First-principles data

Formula  System  Method  Remark  Result
amorphous In-Ga-Zn-O (In:Ga:Zn = 4:2:3)  In atom (bonded to 6 O; 3.67 Å from the defect) at an O vacancy holding one H (charge -1; as H on metal; the missing O was bonded to 2 In and 1 Zn; nearest metals In at 1.7 Å, In at 2.1 Å, Zn at 2.1 Å, In at 3.4 Å and In at 3.5 Å)  HSE06 on r²SCAN geometries  such values missed their lab check, which had only other elements; a learned potential made the glass; metals trap two of the electrons, and in HSE06 such forms are almost never as stable as charge +1; the sign means little, as η is near 1  quadrupole coupling C_Q of ¹¹⁵In 96 MHz
the reaction Ir(acac)* + H* → Ir* + Hacac* on Ir(111)  Hacac: acetylacetone (enol), acac: acetylacetonate  harmonic transition-state theory on rev-vdW-DF2  this method missed its lab check on barriers; only an estimate, as no saddle converged  log10 of the forward rate constant in s⁻¹ (200 °C, per site at unit coverages) -2.7; log10 of the forward rate constant in s⁻¹ (300 °C, per site at unit coverages) 0.3; log10 of the forward rate constant in s⁻¹ (400 °C, per site at unit coverages) 2.3; log10 of the backward rate constant in s⁻¹ (300 °C, per site at unit coverages) 7.2